r²SCAN predicts that ZnNiMg₂Ba in No. 123 has a Mg quadrupolar coupling magnitude of 16.0 MHz, a Mg NQR frequency ν_NQR (highest line) of 4.74 MHz, an EFG tensor eigenvalue Vzz for Ni of -1.06 ×10²¹ V/m², a η of the EFG at Ni of 0.00, a Ni quadrupolar coupling magnitude of 4.14 MHz and a Ni NQR frequency ν_NQR (highest line) of 2.07 MHz.

r²SCAN predicts that Ga₃Pd₂Ca₂ in No. 12 has a Pd quadrupolar coupling magnitude of 144 MHz and a Pd NQR frequency ν_NQR (highest line) of 40.7 MHz.

r²SCAN+rVV10 gives La2SbSe5 in Pbam a Sb quadrupolar coupling magnitude of 29.1 MHz and a Sb NQR frequency ν_NQR (highest line) of 8.17 MHz.

r²SCAN+rVV10 gives C₂₀H₄₀Cl₂CoN₈O₆ in No. 2 a Cl quadrupolar coupling magnitude of 2.58 MHz and a Cl NQR frequency ν_NQR (highest line) of 1.37 MHz.